Within DFT-PBEsol, Y incorporated on the Mg sublattice (YMg) in ilmenite-type MgTiO3 (1 in 8) is found to have a net spin moment of the cell of 1 μB and a largest spin moment on one atom of 0.239 μB.
Within DFT (LDA), bismuth-site iridium (6-fold site) in triclinic BiO2 in P-1, #2 (substituted fraction x = 1/12) is found to have a net spin moment of the cell of 1.981 μB and a largest spin moment on one atom of 0.939 μB.